First-principles data

Q: What does ωB97M-V/SMD//B3LYP-D4 give for the first transition state in the aqueous oxidation of the Ga-As bond of Ga(OH)2(H2O)-AsH2 (a cluster model of GaAs) by H2O2 with H3O⁺ (3 further explicit waters, etchant at 1 mol/L, its parts already together, multistep oxidation; at this point: Ga-O forms and H transfer)?
A: The WBI of the Ga–As bond to the leaving group is 0.98, the IAO-derived charge of the gallium center is 1.02 e, the leaving-arsenic IAO charge is -0.11 e and the Wiberg bond order (WBO) of the forming gallium–oxygen bond is 0.38.